Computed values

TiZr2Se6 (P-3m1, #164)
functional: HSEsol
remark: doubtful: the step to a band edge, which was taken from another method's bands, may not hold here
computed band gap: 0.4 eV